First-principles data

* L12 TiPt3 in Pm-3m, No. 221: MS-B86bl computed VBM–CBM gap 0.00 eV
* Rb2AgAuC4 in Pmmm, No. 47, superlattice with a 1 + 1 repeat: HSE06 computed VBM–CBM gap 3.27 eV
* ZrSnGe2O8 in Cmmm, 2 + 2 superlattice: r²SCAN computed VBM–CBM gap 2.32 eV
* PdAg2Au2 in Pmmm, No. 47, superlattice with a 1 + 1 repeat: HSE06 computed VBM–CBM gap 0.00 eV